Calculated properties

LAK gives Ga4NP2As (P-4m2) a V/N of 19 Å³/atom. DFT-r2SCAN predicts that Be2Ge2P3Bi (C2) has a V/N of 20 Å³/atom. DFT (LDA) predicts that InSbO4 (I41/amd) has a V/N of 13 Å³/atom. DFT-r2SCAN predicts that TiZrGe (I4/mmm) has a V/N of 18 Å³/atom. DFT-HSE06 gives Ag2TiF6 (P-31m) a V/N of 15 Å³/atom. MACE-MPA-0 (machine-learned potential) gives HfSi6C2Ge5 (R3m) a V/N of 19 Å³/atom. PET-OMAD-S (machine-learned potential) predicts that Ag2LiSbTe4 (I-42m) has a V/N of 32 Å³/atom. DFT-r2SCAN gives Cd2Zn4S5Se (R3m) a V/N of 22 Å³/atom.